{"compound": "Al2 Ca1 Ga2 Li1 Zn4", "space_group": "No. 21", "method": "DFT-PBEsol", "remark": "doubtful: the cell and its end members may not have kept one structure", "enthalpy of mixing ΔH_mix from the I-4m2 end members CaZn₂GaAl and LiZn₂GaAl [meV atom⁻¹]": 4.858}